First-principles data

With SevenNet-0 (machine-learned potential), we obtain for orthorhombic BrCd<sub>3</sub>Cl<sub>3</sub>F<sub>2</sub> (Fmm2, No. 42) (remark: doubtful: the cell and its end members may not have kept one structure) an alloy formation enthalpy from the I4/mmm parent compounds Cd<sub>3</sub>F<sub>2</sub>Br<sub>4</sub> and Cd<sub>3</sub>F<sub>2</sub>Cl<sub>4</sub> of 0.006 meV/atom.